Simulation summary

Task: estimate the DFT-PBEsol result for InSnZn6 [P-6m2] (remark: without LO-TO splitting).
Answer: top optical phonon 175 cm-1